chalcopyrite silver indium telluride, Mo substituting for Ag, x_Mo = 25% / DFT-r2SCAN (remark: doubtful: the run may have ended in a false, metastable or unconverged electronic or spin state) / average nearest-neighbor distance at the 4-coordinate dopant site: 2.615 Å / relative change in volume per atom: 0.988 %